Simulation summary

Calculations on the (01-13) surface of V4N in P3121 with DFT (r2SCAN) yield a surface formation energy of 2.66 J m⁻².

Calculations on a L21 Co₂FeAl (100) contact to cubic ZnAl₂O₄ (100), fit 2 with r²SCAN+rVV10 with HSE06 band edges (remark: this method failed a lab check: a barrier's change between two metals on one substrate) yield a Schottky barrier height for electrons of 3.30 eV and a Schottky barrier height for holes of 2.74 eV.

Calculations on Fm-3m KI(100) on F-43m BeSe(110) with r²SCAN+rVV10 with HSE06 band edges yield a ΔE_v (film relative to the substrate) of -0.509 eV and a ΔE_c (film relative to the substrate) of 0.866 eV.

With r²SCAN+rVV10 with HSE06 band edges, we obtain for a cubic TbHg (100) contact to cubic CaS (100) (remark: this method failed a lab check: a barrier's change between two metals on one substrate; 4f levels left out) a Schottky barrier height for electrons of 0.249 eV and a Schottky barrier height for holes of 3.15 eV.

Calculations on Fd-3m LaNi2(111) on F-43m AlSb(111)B, fit 2 with r²SCAN+rVV10 with HSE06 band edges (remark: this method failed a lab check: a barrier's change between two metals on one substrate) yield a Schottky barrier height for electrons of 0.623 eV and a Schottky barrier height for holes of 0.931 eV.

Calculations on Hg0.25Zn0.75Se0.5Te0.5/Hg0.1875Cd0.5Mg0.3125S0.5Se0.5 on InP(001) with HSE06 + SOC yield a ΔE_c (second layer relative to the first layer) of -0.345 eV, a ΔE_v (first layer relative to the second layer) of 0.966 eV, a calculated energy gap of the first layer of 1.24 eV and a calculated energy gap of the second layer of 1.86 eV.

Calculations on a palmierite-type Sr₃V₂O₈ (0001)/monoclinic ScAl₃N₄ (010) [wurtzite (11-20)] junction with r²SCAN+rVV10 yield a work of separation per unit area of 1.11 J m⁻², a shortest nearest-neighbour distance across the interface of 1.90 Å and an interface dipole potential of -2.59 eV.

With RPBE, we obtain for a (001)-oriented surface of Ni₂MoTa₃B₄ in Cm, No. 8 a RPBE adsorption energy of O of -1.76 eV.

Calculations on a cubic PbTe (100)/cubic RuSi (110) junction, fit 3 with r²SCAN+rVV10 yield a work of separation per unit area of 1.30 J m⁻², a shortest nearest-neighbour distance across the interface of 2.53 Å and an interface dipole potential of -1.51 eV.

Calculations on a cubic KCl (100)/tetragonal HgI₂ (001) junction, fit 2 with r²SCAN+rVV10 yield a work of separation per unit area of 0.147 J m⁻², a shortest nearest-neighbour distance across the interface of 3.58 Å and an interface dipole potential of -0.0647 eV.

With r²SCAN+rVV10, we obtain for I41/amd ZrSiO4(100) on R-3m CuRhO2(10-14), fit 2 a shortest nearest-neighbour distance across the interface of 1.64 Å.

Calculations on an ε-GaSe (0001)/rhombohedral NaInS₂ (10-11) heterostructure with r²SCAN+rVV10 with HSE06 band edges yield a ΔE_v (film relative to the substrate) of 0.464 eV and a ΔE_c (film relative to the substrate) of -0.560 eV.

With r²SCAN+rVV10 with HSE06 band edges, we obtain for a trigonal MgBr₂ (0001)/orthorhombic MgB₇ (001) heterostructure a ΔE_v (film relative to the substrate) of -2.94 eV and a ΔE_c (film relative to the substrate) of 0.367 eV.

Calculations on LiYF₄ (112) (scheelite type) covered by Y (0001) with r²SCAN+rVV10 with HSE06 band edges yield a Schottky barrier height for electrons of 2.85 eV.

Calculations on a cubic BaF₂ (111)/trigonal CaI₂ (0001) junction with r²SCAN+rVV10 yield a work of separation per unit area of 0.259 J m⁻², a shortest nearest-neighbour distance across the interface of 3.64 Å and an interface dipole potential of -0.00927 eV.

Calculations on a cubic AlP (110)/cubic K₂Se (110) heterostructure with r²SCAN+rVV10 with HSE06 band edges yield a ΔE_v (film relative to the substrate) of 0.906 eV and a ΔE_c (film relative to the substrate) of 0.210 eV.